Computed values

* K2Sn2O3 in C2/m: r2SCAN calculated density 4.11 g cm⁻³, formation energy ΔE_cp relative to the most competing phases -52 meV atom⁻¹, energy of cohesion 3.96 eV per atom; vs lab value: K2Sn2O3 (rhombohedral, R-3m): density 3.98 g/cm³
* CaNd2Os3Si9 in Fmm2: r2SCAN calculated density 7.17 g cm⁻³, formation energy ΔE_cp relative to the most competing phases 47 meV atom⁻¹, DOS(E_F) 0.37 per eV per atom
* CGe₁₁LiMn₁₁O₃₆ in P1: HSE06 calculated density 4.52 g cm⁻³, formation energy ΔE_cp relative to the most competing phases 37 meV atom⁻¹
* GaGe₃Ir₃Pt in Pm: r2SCAN calculated density 13.85 g cm⁻³, formation energy ΔE_cp relative to the most competing phases 30 meV atom⁻¹, DOS(E_F) 0.44 per eV per atom
* LiPrSi2O6 in C2/c: r2SCAN calculated density 4.31 g cm⁻³, formation energy ΔE_cp relative to the most competing phases 69 meV atom⁻¹
* AsK₂Sb in P2₁/c: r2SCAN+rVV10 calculated density 3.39 g cm⁻³, formation energy ΔE_cp relative to the most competing phases -2 meV atom⁻¹, energy of cohesion 2.51 eV per atom
* Ni₄RuY in Cmmm: r2SCAN calculated density 8.31 g cm⁻³, formation energy ΔE_cp relative to the most competing phases 54 meV atom⁻¹, energy of cohesion 5.05 eV per atom, DOS(E_F) 0.75 per eV per atom
* AlFe₃Rh₄ in Im3̄m: r2SCAN calculated density 9.42 g cm⁻³, energy of cohesion 5.39 eV per atom, DOS(E_F) 0.582 per eV per atom
* O₆Sn₃W in R3̄m: r2SCAN calculated density 4.91 g cm⁻³, formation energy ΔE_cp relative to the most competing phases 145 meV atom⁻¹, energy of cohesion 5.11 eV per atom
* cobaltic oxide (Co₂O₃) in C2/m: r2SCAN+U calculated density 5.66 g cm⁻³, formation energy ΔE_cp relative to the most competing phases 115 meV atom⁻¹; vs lab value: Co2O3 (phase not stated): density 5.18 g/cm³ (given as specific gravity)
* H₂LiP₃ in Pc: r2SCAN calculated density 1.64 g cm⁻³, energy of cohesion 2.96 eV per atom
* FNa₃O₁₂Sb₂Te₂ in Cm: r2SCAN calculated density 4.88 g cm⁻³, formation energy ΔE_cp relative to the most competing phases 41 meV atom⁻¹, energy of cohesion 3.96 eV per atom